| compound | symmetry | case | experiment | theory | remark | result |
|---|---|---|---|---|---|---|
| GeSe | - | two-dimensional (2D) nanosheet, bilayer, one layer rotated by 180°, Ge at the hollow site | - | rev-vdW-DF2 | doubtful | electron affinity 4.7 eV |
| Bi2SeTe2 | - | two-dimensional (2D) nanosheet, parallel-stacked bilayer, Te on top of Se | - | PBE+D3(BJ) | - | interlayer binding energy of the bilayer 0.426 J/m2 |
| SnTe2 | - | two-dimensional (2D) nanosheet, bilayer, parallel stacking, Te over Te | - | PBE+D3(BJ) | - | interlayer binding energy of the bilayer 0.240 J/m2 |
| MoGeSi | I4mm | - | - | DFT-r2SCAN | - | near-Fermi-level density of states (DOS, window half-width ≈ 0.4 eV) 0.136 states/eV per atom |
| PdPtBiSn | P-6m2 | 2 + 2 superlattice | - | PET-OMAD-S (machine-learned potential) | - | E_form -0.4 eV per atom |
| WVO4 | Pnc2 | - | - | SCAN | doubtful: it includes the strain energy of another functional's geometry | E_form -2.4 eV per atom |
| WSe2 | - | two-dimensional (2D) nanosheet, two monolayers stacked with a 180° twist, selenium above selenium | - | PBE+D3(BJ) | - | ionization energy 5.1 eV |
| PbFCl-type BaFI | - | - | - | DFT (LDA) | - | ε∞ (isotropic average) 3.686; polarization-averaged long-wavelength refractive index 1.920; extraordinary minus ordinary refractive index -0.058 |
| CdAlGaS4 | P2 | (2,2) superlattice | - | SevenNet-0 (machine-learned potential) | - | E_form -0.8 eV per atom |
| WZ GaAs | - | - | GaAs (F-43m): shear modulus = 48.7 GPa, Young's modulus = 116 GPa | MACE-MPA-0+D3(BJ) (machine-learned potential) | - | Hill-averaged shear modulus GH 34.67 GPa; VRH-averaged elastic modulus E 90.35 GPa; elastic stiffness constant C11 123.8 GPa; elastic stiffness constant C12 57.83 GPa; elastic stiffness constant C13 41.01 GPa; elastic stiffness constant C33 161.7 GPa |
| CuGaSeS | I2_12_12_1 | (1,1) superlattice | - | DFT-PBEsol | doubtful: the gap is so narrow that the bands may be inverted | harmonic mean of the directional hole effective masses 0.125 m₀ |
| NbSe2 | - | sheet, two layers, turned 180°, Se over Se | - | DFT (LDA) | - | near-Fermi-level density of states (DOS, window half-width ≈ 0.2 eV) 0.896 states/eV per atom |
| W2SiGe | Pmm2 | - | - | DFT-r2SCAN | - | near-Fermi-level density of states (DOS, window half-width ≈ 0.4 eV) 0.327 states/eV per atom |
| HfVO4 | P-42_1m | (2,2) superlattice | - | PET-OMat-S (machine-learned potential) | - | bulk modulus K 214 GPa |
| In4P2SbAs | P-4m2 | (1,1) superlattice | - | DFT-PBE | - | mean atomic volume 30 Å³ per atom |
| NiCuAl | I4mm | - | - | DFT-PBE | - | mean atomic volume 12 Å³ per atom |